Calculated properties

Formula, Space group, System, Theory, Result
CuInGa4O8, "F-43m, cubic", "neutral O monovacancy (V_O) (next to 3 Ga and 1 In), simulation box of 28 atoms", hybrid DFT (HSE06), M_tot per cell 0.000 μB; maximum spin magnetic moment on a single atom 0.000 μB
PZT 50/50, "Cm, monoclinic", "substitutional Sb on the Zr site (Sb_Zr), substituted fraction x = 1/4", DFT-PBEsol, substitution energy E_sub 7.10 eV